First-principles data

| compound | case | theory | remark | minimum Hirshfeld spin population on a single CO ligand | highest spin population of a single coordinated CO from Hirshfeld analysis |
|---|---|---|---|---|---|
| gaseous Mn(OH)(CO)3⁺ | sextet, cation of: tricarbonyl(hydroxo)manganese | ωB97X-D3(BJ) | - | 0.08 | 0.09 |
| gaseous Mo(C4H6)(CO)2⁺ | doublet, cation of: (butadiene)dicarbonylmolybdenum | ωB97X-D3(BJ) | a ground state's spin is unsure | 0.05 | 0.08 |
| gaseous IrBr(CO)3⁻ | doublet, anion of: bromotricarbonyliridium | ωB97X-D3(BJ) | - | 0.16 | 0.25 |
| gaseous MoCl(CO)5 | name: pentacarbonylchloromolybdenum | ωB97X-D3(BJ) | - | 0.03 | 0.14 |
| gaseous CoMe(CO)3⁻ | doublet, anion of: tricarbonyl(methyl)cobalt | ωB97X-D3(BJ) | - | -0.03 | -0.02 |
| gaseous Mo(cod)(CO)3⁺ | doublet, cation of: tricarbonyl(1,5-cyclooctadiene)molybdenum | ωB97X-D3(BJ) | - | 0.01 | 0.10 |
| gaseous MnH(CO)5⁻ | doublet, anion of: pentacarbonylhydridomanganese | ωB97X-D3(BJ) | - | 0.01 | 0.45 |
| gaseous MoH(CO)5 | name: pentacarbonylhydridomolybdenum | ωB97X-D3(BJ) | - | -0.01 | 0.13 |
| gaseous IrCl(CO)2⁻ | doublet, anion of: dicarbonylchloroiridium | ωB97X-D3(BJ) | - | 0.17 | 0.19 |
| gaseous CoCl(CO)3⁻ | doublet, anion of: tricarbonylchlorocobalt | ωB97X-D3(BJ) | - | -0.06 | -0.02 |
| gaseous FeH(CO)4 | name: tetracarbonylhydridoiron | ωB97X-D3(BJ) | - | 0.01 | 0.07 |
| gaseous RuF(CO)4 | name: tetracarbonylfluororuthenium | ωB97X-D3(BJ) | - | 0.04 | 0.10 |